First-principles data

With r2SCAN, we obtain for NiPt<sub>7</sub> [Fm-3m] (ε<sub>biax</sub> = +2% in the (001) plane, all other strains zero) a mean distance to the nearest neighbour of 2.787 Å, a shortest distance from Ni to its first shell of neighbours of 2.787 Å and a longest distance from Ni to its first shell of neighbours of 2.814 Å.